Calculated properties

Crystal  Symmetry  System  Functional  Remark  Result
SiC  P6₃mc  scandium occupying the silicon site at a single Shockley fault with (3,1) stacking on the (0001) plane, 4H polytype, Zhdanov notation read towards the Si face, charge state -1  HSE06 on r2SCAN geometries (VASP)  not checked against measurements; uncertain by about 0.005 eV from the potential step across the fault  energy change on moving the guest from a bulk cubic site on its lower-energy side of the polar fault to the site nearest the fault plane (negative if bound) 0.219 eV; energy change on moving the guest from a bulk cubic site on its lower-energy side of the polar fault to the lowest-energy site near the fault (negative if bound) -0.053 eV
Ru in place of one Al atom 2.1 Å below the Al/Co-terminated CoAl(110) surface  -  -  rev-vdW-DF2  this method missed its lab check on pure metals; magnetic, but relaxed without spin; reference state: magnetic, but relaxed without spin  energy of the impurity at this site relative to the same kind of site 4.1 Å deep (negative means more stable here) -0.43 eV
InN  P63mc  Fe on In's site at the inversion domain boundary of the type IDB* on (10-10), charge 0  PBEsol on r2SCAN geometries  not checked against measurements  segregation energy at the site closest to the fault plane (negative = bound) -0.053 eV; segregation energy at the lowest-energy site near the fault (negative = bound) -0.085 eV
Ru  P6₃/mmc  Mn substituting for Ru at the unstable stacking fault for 1/3[-12-10] slip on (10-10)  DFT-r2SCAN  not checked against measurements  segregation energy at the site closest to the fault plane (negative = bound) -0.266 eV; segregation energy at the lowest-energy site near the fault (negative = bound) -0.297 eV
ZnTe  F-43m  interstitial Cu at the coherent twin boundary on (111), a rotation twin, charge +1  DFT-r2SCAN  not checked against measurements  minimum segregation energy over sites in the planar fault, for the side of the polar fault on which the defect has the lower energy, negative if bound to the fault -0.045 eV
gallium antimonide (GaSb)  F-43m  Sb substituting for Ga at the (111) coherent twin boundary, rotational twin, defect charge q = 0  DFT-r2SCAN  not checked against measurements  segregation energy at the site closest to the fault plane (negative = bound) -0.076 eV; segregation energy at the lowest-energy site near the fault (negative = bound) -0.154 eV; change in fault energy per 1% of sites, estimated for a dilute random solid solution -1.6 mJ/m²
gallium arsenide (GaAs)  F-43m  Tl_Ga at the (111) extrinsic stacking fault, net charge 0 e  HSE06 on r2SCAN geometries (VASP)  not checked against measurements  segregation energy at the site closest to the fault plane (negative = bound) 0.002 eV; segregation energy at the lowest-energy site near the fault (negative = bound) -0.030 eV
Ag_Si in IrSi(011) (Si termination, depth 1.5 Å)  -  axis convention b < a < c  rev-vdW-DF2  this method missed its lab check on pure metals; metastable, as the impurity lies lower away from the site; reference state: a whole plane shifted sideways, so it may depend on the slab's size  energy of the impurity at this site relative to the same kind of site 4.5 Å deep (negative means more stable here) -0.16 eV
Ge  Fd-3m  In_Ge at the (111) extrinsic stacking fault, net charge 0, dopant plus its carrier, as at high doping levels  r2SCAN (VASP)  not checked against measurements  segregation energy at the site closest to the fault plane (negative = bound) -0.032 eV; segregation energy at the lowest-energy site near the fault (negative = bound) -0.057 eV
aluminum nitride (AlN)  P6₃mc  scandium on an aluminum site at an I2-type (0001) stacking fault, net charge 0 e  DFT-r2SCAN  not checked against measurements  segregation energy at the site closest to the fault plane (negative = bound) 0.072 eV; segregation energy at the lowest-energy site near the fault (negative = bound) -0.024 eV; change in fault energy per 1% of sites, estimated for a dilute random solid solution 6.7 mJ/m²
zinc selenide (ZnSe)  F-43m  Cd substituting for Zn at the (111) coherent twin boundary, rotational twin, defect charge q = 0  DFT-r2SCAN  not checked against measurements  segregation energy at the site closest to the fault plane (negative = bound) -0.014 eV; change in fault energy per 1% of sites, estimated for a dilute random solid solution -0.1 mJ/m²
GaN  P63mc  P on N's site at the I2 stacking fault on (0001), charge 0  DFT-r2SCAN  not checked against measurements  segregation energy at the site closest to the fault plane (negative = bound) -0.094 eV; change in fault energy per 1% of sites, estimated for a dilute random solid solution -2.5 mJ/m²
one Ti atom filling a single Si vacancy 0.6 Å beneath the Co/Si-terminated (100) facet of CoSi  -  -  rev-vdW-DF2  this method missed its lab check on pure metals  energy of the impurity at this site relative to the same kind of site 4.4 Å deep (negative means more stable here) -0.20 eV
Mo  Im-3m  V on Mo's site at the coherent twin boundary on (112)  DFT-r2SCAN  not checked against measurements  segregation energy at the site closest to the fault plane (negative = bound) 0.139 eV; segregation energy at the lowest-energy site near the fault (negative = bound) 0.084 eV
Ag  Fm-3m  Sc substituting for Ag at the unstable stacking fault for 1/6[11-2] slip on (111)  RPBE on r2SCAN geometries  not checked against measurements  segregation energy at the site closest to the fault plane (negative = bound) -0.001 eV
Cu  Fm-3m  In substituting for Cu at the (111) coherent twin boundary  RPBE on r2SCAN geometries  not checked against measurements  segregation energy at the site closest to the fault plane (negative = bound) -0.037 eV